Calculated properties

Calculations on the etch step *Sr + *OH + HCl(g) → *Sr-Cl + H2O(g) (HCl turning OH into H2O, with its Cl going to Sr; once the site has reacted with 1 HCl) on tetragonal SrTiO3(001) (clean, SrO-terminated) (A = 1.21 nm² per surface cell) with r2SCAN+rVV10 (remark: the saddle covers only a later part of the step) yield a lower bound on the transition state's imaginary frequency of 284 cm-1.